Computed values

compound & symmetry & case & theory & strain normal to the (001) plane [%] \\
\hline
ordered Sc₀.₂₅Ga₀.₂₅Al₀.₅N & P-42m & biaxial ε∥ = +0.8%, (001) plane & GGA-PBEsol & -1.019 \\
AlSiGeTaO₈ & I-4m2 & biaxial ε∥ = +1%, (001) plane & r2SCAN meta-GGA & -0.699 \\
Pt₃Fe & P4/mmm & biaxial ε∥ = +1.2%, (001) plane & GGA-PBE & -1.457 \\
T′-Pr₂CuO₄ & I4/mmm & biaxial ε∥ = +0.8%, (001) plane & GGA-PBE & -0.422 \\
Y₂GeMoS₈ & I-4m2 & biaxial ε∥ = -1%, (001) plane & GGA-PBEsol & 0.606 \\
Ag2NiSn & P4/nmm & -3% biaxial strain in the (001) plane & GGA-PBEsol & 5.530 \\
ordered Ge₀.₅Si₀.₅O₂ & I4₁md & biaxial ε∥ = -1%, (001) plane & GGA-PBEsol & 0.597 \\
YSc₂InN₄ & I-4m2 & biaxial ε∥ = -0.75%, (001) plane & r2SCAN meta-GGA & 0.524 \\
Sc2InGaN4 & I4/mmm & +3% biaxial strain in the (001) plane & GGA-PBE & -2.319 \\
Fe3Co3Zn2C2 & P4mm & +2% biaxial strain in the (001) plane & GGA-PBEsol & -0.947 \\
RuO2 & P42/mnm & -2.4% biaxial strain in the (001) plane & GGA-PBEsol & 1.763 \\
Mg₄Ir₁₀CoNiB₄ & P4/m & biaxial ε∥ = -2.4%, (001) plane & GGA-PBEsol & 1.775 \\
SrMnSbF & P4/nmm & biaxial ε∥ = +1.5%, (001) plane & r2SCAN meta-GGA & -1.703 \\
Zr₂FeBiTe₂ & P-4m2 & biaxial ε∥ = -3%, (001) plane & GGA-PBEsol & 2.944 \\
Ni₂AuSn & P4/mmm & biaxial ε∥ = +1.2%, (001) plane & GGA-PBE & -1.925 \\
ordered Hf₀.₂₅Zr₀.₅Ti₀.₂₅O₂ & P-42m & biaxial ε∥ = +1.5%, (001) plane & GGA-PBE & -1.074 \\